Computed values

GaTa$_{4}$GeC$_{2}$ (P$\bar{6}$m2)
functional: PBEsol
elastic constant C33: 306.1 GPa
elastic constant C44: 172.7 GPa
Poisson's ratio (Hill average): 0.284
longitudinal speed of sound in a polycrystal: 5.214 km/s
transverse speed of sound in a polycrystal: 2.862 km/s
elastic Debye temperature: 394.5 K